First-principles data

WIrO₄ [#109], neutral tungsten vacancy (VW), 24-atom supercell, referenced to the pure elements | r²SCAN | formation energy 3.39 eV
NbMoN2 [Pmm2], neutral N vacancy (next to 2 Mo and 4 Nb), 32-atom cell, from the pure elements | PBE | formation energy 2.39 eV
ordered Ge₀.₇₅Si₀.₂₅ [#156], neutral germanium vacancy (VGe) (site 2 of 6), 32-atom simulation cell, Ge-rich chemical potentials | PET-MAD-S 1.6 (machine-learned potential) | formation energy 2.58 eV
PdSe₂ [#61], neutral interstitial selenium (Seᵢ), 24-atom simulation cell, Se-rich chemical potentials | rVV10 | formation energy 2.94 eV
phenacite-type Ge₃N₄, neutral nitrogen vacancy (VN) (site 2 of 2), 28-atom simulation cell, N-rich chemical potentials | PBEsol+D3(BJ) (remark: doubtful: it includes the strain energy of another functional's geometry) | formation energy 3.10 eV
ordered Cd₀.₂₅Zn₀.₇₅O [#156], neutral zinc vacancy (VZn) (site 1 of 3), 32-atom supercell, referenced to the pure elements | PBEsol (remark: doubtful: it includes the strain energy of another functional's geometry) | formation energy 5.81 eV
In₄PAs₂Sb [#156], neutral arsenic antisite on the antimony site (AsSb), 32-atom supercell, referenced to the pure elements | SevenNet-0 (machine-learned potential) | formation energy -0.32 eV
In4GaAs4Sb [Cm], neutral As-on-In antisite (site 2 of 4), 30-atom cell, from the pure elements | r2SCAN+D3(BJ) (remark: doubtful: it includes the strain energy of another functional's geometry) | formation energy 2.13 eV
SnGe₅Se₆ [#6], neutral germanium vacancy (VGe) (site 3 of 3), 24-atom supercell, referenced to the pure elements | LDA (remark: doubtful: it includes the strain energy of another functional's geometry) | formation energy 0.71 eV
2H-SiC, neutral interstitial hydrogen atom (Hᵢ), 48-atom simulation cell, Si-rich chemical potentials | MACE-MPA-0 (machine-learned potential) | formation energy 2.11 eV
ZrO2 [P42/nmc], neutral Li interstitial, 48-atom cell, Zr-rich | r²SCAN | formation energy 1.75 eV
ScInGaAlN₄ [#10], neutral indium antisite on the aluminum site (InAl), 32-atom supercell, referenced to the pure elements | PET-OMat-S (machine-learned potential) | formation energy 3.36 eV
CsGaS₂-mC16 [#15], neutral sulfur vacancy (VS), 32-atom supercell, referenced to the pure elements | PBE | formation energy 2.31 eV
ordered W₀.₂₅Mo₀.₇₅Te₂ [#25], neutral molybdenum vacancy (VMo) (site 1 of 3), 24-atom supercell, referenced to the pure elements | rev-vdW-DF2 | formation energy 2.94 eV
CdZnSSe [#25], neutral zinc vacancy (VZn), 32-atom supercell, referenced to the pure elements | PET-OMat-S (machine-learned potential) | formation energy 3.44 eV
YLaSb₂Te₂ [#99], neutral interstitial tellurium (Teᵢ), 24-atom supercell, referenced to the pure elements | PBE (remark: doubtful: it includes the strain energy of another functional's geometry) | formation energy 4.47 eV
TiVGe2Si2 [F222], neutral Ge vacancy, 36-atom cell, from the pure elements | PBEsol | formation energy 1.59 eV
SnGe [Pmma], neutral Ge vacancy, 32-atom cell, Ge-rich | PBEsol (remark: doubtful: it includes the strain energy of another functional's geometry) | formation energy 1.38 eV
TiSi₃C₄ [#25], neutral silicon vacancy (VSi) (site 2 of 2), 32-atom supercell, referenced to the pure elements | r²SCAN (remark: doubtful: it includes the strain energy of another functional's geometry) | formation energy 7.51 eV
TiSi₃O₈ [#12], neutral oxygen vacancy (VO) (site 3 of 3), 36-atom supercell, referenced to the pure elements | SevenNet-0 (machine-learned potential) | formation energy 5.24 eV
Cd₂ZnSTe₂ [#156], neutral tellurium antisite on the cadmium site (TeCd) (next to 3 S and 1 Te), 24-atom supercell, referenced to the pure elements | PBE (remark: doubtful: it includes the strain energy of another functional's geometry) | formation energy 2.95 eV
AlCu [#166], neutral aluminum vacancy (VAl), 32-atom simulation cell, Al-rich chemical potentials | PET-MAD-S 1.6 (machine-learned potential) | formation energy 1.13 eV
kappa-phase Hf₉W₄S, neutral hafnium antisite on the tungsten site (HfW) (next to 6 Hf and 6 W), 28-atom supercell, referenced to the pure elements | PBE+rVV10L (remark: doubtful: it includes the strain energy of another functional's geometry) | formation energy 1.03 eV
Ga₂NP [#156], neutral nitrogen vacancy (VN), 36-atom supercell, referenced to the pure elements | MACE-MPA-0 (machine-learned potential) | formation energy 1.47 eV
SiO2 [P1], neutral O vacancy (site 4 of 8), 24-atom cell, O-rich | MACE-MPA-0 (machine-learned potential) | formation energy 6.14 eV
ordered In₀.₅Al₀.₅As [#46], neutral aluminum antisite on the indium site (AlIn) (site 1 of 2), 32-atom supercell, referenced to the pure elements | PBE | formation energy -0.47 eV
tsumoite (BiTe), neutral bismuth vacancy (VBi) (site 1 of 3), 36-atom simulation cell, Bi-rich chemical potentials | PBE+D3(BJ) | formation energy 1.82 eV
In₆Ga₂PAs₇ [#6], neutral arsenic antisite on the indium site (AsIn) (site 4 of 6), 32-atom supercell, referenced to the pure elements | SevenNet-l3i5 (machine-learned potential) | formation energy 1.31 eV
CsAlBr₄ [#62], neutral interstitial bromine (Brᵢ), 24-atom supercell, referenced to the pure elements | PBE | formation energy 0.72 eV
HfZrTi₂N₄ [#119], neutral nitrogen vacancy (VN) (next to 1 Hf, 3 Ti and 2 Zr), 32-atom supercell, referenced to the pure elements | PBEsol (remark: doubtful: it includes the strain energy of another functional's geometry) | formation energy 3.62 eV
Au₂In₃Sn [#160], neutral gold vacancy (VAu) (next to 7 In and 1 Sn), 24-atom supercell, referenced to the pure elements | PET-OMAD-S (machine-learned potential) | formation energy 1.07 eV
CuAu-ordered Ga2PAs [P-4m2], neutral P vacancy, 32-atom cell, from the pure elements | PW91 (remark: doubtful: it includes the strain energy of another functional's geometry) | formation energy 3.06 eV